{"compound": "low-density amorphous InGaZnO4 (4.75 g/cm³)", "system": "Zn atom (bonded to 4 O; 2.56 Å from the defect) at interstitial H (charge -1; as a hydroxyl; nearest metals Zn at 2.6 Å, In at 2.8 Å, In at 2.8 Å, Zn at 2.9 Å and Zn at 3.1 Å)", "method": "LAK on r2SCAN geometries", "remark": "such values missed their lab check; a learned potential made the glass; it may ionize in a larger cell; metals trap two of the electrons, and in HSE06 such forms are almost never as stable as charge +1", "quadrupole coupling C_Q of ⁶⁷Zn [MHz]": -16.6}